Computed values

Within r²SCAN+rVV10, orthorhombic ordered Mg0.5Zn0.5Te (Pna21, orthorhombic) is found to have an electron density of states mass of 0.17 m_e, an effective density of conduction states at 300 K of 1.7e+18 per cm³, a distance to the next conduction band of 0.16 eV, a hole mass of 1.0 m_e, a hole density of states mass of 1.4 m_e and an effective density of valence states at 300 K of 3.9e+19 per cm³.